DFT results

clean GaAs(001) with the β2(2×4) reconstruction, reaction H2O(g) → OH* + H* (dissociative adsorption; OH goes to the Ga atom and H to the As atom) at a threefold atom at the trench's edge and the dimer atom that it bears (bare Ga and bare As), 2.55 nm² simulation cell by r2SCAN+rVV10 => R(O-Ga) in the transition-state geometry, new bond 1.91 Å, R(H-As) in the transition-state geometry, new bond 1.68 Å, d(O–H) at the TS (bond cleaved) 1.48 Å, lower bound on the TS imaginary frequency 1016 1/cm